DFT results

| Crystal | Space group | Case | Functional | Remark | ω_max(Γ) [cm^-1] |
|---|---|---|---|---|---|
| ordered SrS₀.₅Te₀.₅ | No. 123 | - | PET-OMAD-S+D3(BJ) (machine-learned potential) | without LO-TO splitting | 183 |
| BaAg₂SiS₂Te₂ | No. 5 | - | DFT (PBEsol) | without LO-TO splitting | 517 |
| Cd₃ZnS₃Se | No. 156 | - | MACE-MPA-0 (machine-learned potential) | without LO-TO splitting | 298 |
| Rb₂PdSe₂ | No. 71 | in the Cs₂PdSe₂ lattice | r2SCAN meta-GGA | without LO-TO splitting | 218 |
| KNaCd2Bi2 | P4mm | - | r2SCAN meta-GGA | without LO-TO splitting | 135 |
| CuAg₂C₃N₃S₃ | No. 8 | +1.2% (001) biaxial strain | DFT (PBEsol) | without LO-TO splitting | 2164 |
| L12 titanium trialuminide | No. 221 | - | BEEF-vdW | without LO-TO splitting | 353 |
| PdP₂O₆ | No. 53 | uniaxially strained by +3% along [100], zero transverse strain | r2SCAN meta-GGA | without LO-TO splitting | 1185 |